Simulation summary

Task: estimate the PBEsol on HSE06 geometries result for the Ca–P complex (Ca$_\text{Ga}$–P$_\text{N}$) in wurtzite gallium(III) nitride (charge 0, spin 1/2, about C3v symmetry, nucleus: Ga with 4 N at 1.91 to 2.01 Å, 5.11 Å from the atom with the most spin, mean of 3 alike) (remark: the isotropic part lacks core polarization).
Answer: isotropic ⁶⁹Ga hyperfine coupling a -6.25 MHz and axial ⁶⁹Ga hyperfine coupling b (A∥ = a + 2b) 1.41 MHz

Task: estimate the HSE06 result for Li on Ga's site next to Ti on Ga's site in β-Ga2O3 (space group C2/m) (charge +2, spin 3/2, on the Ga site with 4 O at a mean 1.84 Å and the Ga site with 6 O at a mean 2.00 Å, about Cs symmetry, nucleus: Ga with 6 O at 1.93 to 2.06 Å, 4.4 Å from the atom with the most spin, mean of 2 alike) (remark: the ground state is unsure; the isotropic part lacks core polarization).
Answer: isotropic ⁶⁹Ga hyperfine coupling a -18.8 MHz and axial ⁶⁹Ga hyperfine coupling b (A∥ = a + 2b) -0.20 MHz